Calculated properties

formula & case & theory & remark & binding energy of H relative to an interstitial H 2.4 Å into the amorphous SiO2, EF at the valence-band maximum of Si (positive = bound) [eV] & Eb,H (positive if bound) w.r.t. interstitial H 2.4 Å into amorphous SiO2 at mid-gap EF of Si [eV] \\
\hline
V_O+H near the interface of the Al-doped HfO2/SiO2 stack on Si(001) & 0.5 Å into the amorphous SiO2 from interface 2, the first interface of SiO2 with HfO2 & DFT-HSE06 & one site in one model; includes a wider rearrangement of the stack; not checked against measurements & 0.30 & -0.50 \\